At the PBEsol level, Ag4CuIn3 (P2/m) shows an a-axis lattice constant of 4.855 Å, a b of 3.190 Å, a c lattice constant of 9.404 Å, a crystal density of 9.602 g/cc, a mean NN distance of 2.782 Å and a lattice parameter β (conventional cell) of 94.75 deg. At the r2SCAN level, Sn3PtS7Te (R3m) (uniaxially strained by +1% along [0001]) shows a strain energy of 0.701 meV atom⁻¹ and a tension-positive uniaxial stress of 0.967 GPa. At the HSE06 level, Mo3S4 (R-3) (-1.5% uniaxial strain along [1-100]) shows a calculated E_gap of 0.0 eV. In the lab, unstrained Mo3S4 (Mo6PbS8 type, R-3) shows a band gap of 0 eV (a metal, no gap). According to mTASK, CdSnS (P3m1) ((0001)-plane biaxial strain: +1.2%) has an average DOS within approximately ±0.2 eV of the Fermi level of 0.275 states/eV per atom and an avg. Fermi velocity vF of 7.424 10⁵ m/s. At the MACE-MPA-0+D3(BJ) (machine-learned potential) level, Li2MgCdAs2 (P-4m2) shows a formation enthalpy of -0.6 eV per atom. At the PET-OMat-S (machine-learned potential) level, KAlSTe (I2_12_12_1) shows a shear modulus (VRH average) of 10.60 GPa, a Young's modulus (Voigt–Reuss–Hill average) of 27.74 GPa, a νH of 0.308, a longitudinal wave speed cL in a polycrystal of 3.605 km/s, a speed of sound (shear waves, polycrystal) of 1.899 km/s and a Debye temperature ΘD from the average sound velocity of 199.4 K. According to HSE06, FeBr3 (R-3) (at p = 1 GPa) has a net spin moment of 0.0 Bohr magnetons per atom. According to HSE06, Sc2VAsO8 (Amm2) ((001)-plane biaxial strain: +1.5%) has a calculated E_gap of 4.9 eV. According to rigid-ion Morse (force field), β-Al2TiO5 (Cmcm) (-1.2% biaxial strain in the (001) plane) (remark: doubtful: it relaxed to a cell whose proportions differ from the given one's by over 8%) has a strain energy of 3.785 meV atom⁻¹ and an average in-plane stress (tensile positive) of -5.015 GPa. According to PBEsol, Cd3SeTe2 (P-3m1) has an average DOS within approximately ±0.4 eV of the Fermi level of 0.315 states/eV per atom. According to PBEsol, ScAu6Zn (P4/mmm) (on the lattice of TiAu6Zn) has a mean NN distance of 2.813 Å and a mean Sc-site bond distance (CN = 12) of 2.884 Å. At the OFR2 level, PdAl2F5 (P4/mmm) (keeping the PdTl2F5 lattice) shows a calculated E_gap of 0.0 eV. At the PBEsol+D3(BJ) level, Ca2In (Pnma) shows an average DOS within approximately ±0.4 eV of the Fermi level of 0.809 states/eV per atom. At the HSE06 level, La5CoSn (P4/mmm) ((001)-plane biaxial strain: -3.6%) (remark: doubtful) shows an average DOS within approximately ±0.2 eV of the Fermi level of 0.778 states/eV per atom. According to TASK, BaSr3O8 (Pmm2) (+3.38% shear deformation between [001] and [100]) has an absorption edge at α = 10 μm⁻¹ of 7.733 eV, a 589 nm reflectivity of 5.284 %, a n at 589 nm of 1.597, an imaginary part of the refractive index at 589 nm of 0.000, a n at 193 nm of 1.742 and an imaginary part of the refractive index at 193 nm of 0.008. According to SG4, Au2Zn3Ga3 (R32) has a volume per atom of 16 Å^3/atom. At the r2SCAN level, Pd3Ag2Bi (Cmmm) (keeping the Pd3Ag2Sn lattice) shows an average DOS within approximately ±0.2 eV of the Fermi level of 0.438 states/eV per atom. According to r2SCAN, LiCoC2O6 (R-3) has an electron effective mass of 3.60 m0. At the BEEF-vdW level, Hf6Co4Si3Ge3 (Amm2) (remark: doubtful: it includes the strain energy of another functional's geometry) shows a formation enthalpy of -0.7 eV per atom. According to PBEsol, Ba2Y2O5 (P21/c) (remark: doubtful: the cell's symmetry or starting geometry may have kept it from a lower structure) has a formation enthalpy of -3.0 eV per atom. According to WC, MgCu2SiSSe3 (Cm) (-1.6% biaxial strain in the (001) plane) has a calculated lowest direct bandgap of 1.164 eV. At the r²SCAN+SOC level, CeBiTe (P4/nmm) ((100)-plane biaxial strain: -4.5%) (remark: doubtful: the cells may be in different spin or electronic states, so their differences needn't come from the stated change) shows a net spin moment of 0.3 Bohr magnetons per atom. At the PBEsol level, K3Rb3H4Br2 (C2) (remark: doubtful) shows a hole effective mass mh* harmonically averaged over directions of 2.716 m0. At the PBEsol+DMFT level, BaMnOsO6 (P-31c) shows a largest lasting magnetic moment of any d shell in the paramagnetic regime of 2.849 μ_B and a maximum instantaneous local moment of a d shell of 3.081 μ_B.